First-principles data

crystal & space group & case & method & result \\
\hline
orthorhombic HfZrN & Pmn2$_{1}$ & (100) face, film 8.2 angstroms in thickness & r2SCAN & N(E) within ~0.2 eV of E$_{F}$ 0.700 states/eV per atom \\
cubic Li$_{2}$AgPd & Fm-3m & - & vdW-DF-cx & N(E) within ~0.2 eV of E$_{F}$ 0.224 states/eV per atom; ⟨v$_{F}$⟩ 9.365 10⁵ m/s \\
trigonal CaAl$_{2}$Si$_{2}$ & P-3m1 & (11-20) face, film 4.1 angstroms in thickness & PBEsol & electron affinity χ 3.72 eV \\
rhombohedral NaSn$_{2}$As$_{2}$ & R-3m & Ge substituting for As, 1 out of 14 & PBE & N(E) within ~0.4 eV of E$_{F}$ 0.301 states/eV per atom \\
orthorhombic BeZn$_{2}$S$_{2}$Se & Imm2 & (010) face, film 5.6 angstroms in thickness & PBE & electron affinity χ 3.36 eV \\
tetragonal HgInGaTe$_{4}$ & I-4 & - & GW (G0W0 from PBE) & theoretical VBM–CBM gap 0.98 eV \\
rhombohedral BaGeF$_{6}$ & R-3m & biaxially strained by +1.6% in the (0001) plane & RPBE & theoretical largest gap near E$_{F}$ 5.738 eV; theoretical E$_{LUMO}$ − E$_{HOMO}$ 5.738 eV \\
monoclinic InAl$_{4}$BN$_{6}$ & Cm & - & MACE-MPA-0 (machine-learned potential) & ω$_{max}$(Γ) of the simulation cell 883.3 cm⁻¹ \\